First-principles data

- WMoIr3Co3 (P-6m2): GGA-PBEsol density of states within about 0.4 eV of the Fermi level 0.770 states/eV per atom, spin polarisation near the Fermi level 3.01 %, largest spin moment on one atom 0.511 μB